When GaScF₆ (R3̄) is calculated with SCAN (remark: doubtful: it includes the strain energy of another functional's geometry), the E_mix (ref. GaF₃ and ScF₃, both R3̄c) is -5.264 meV per atom.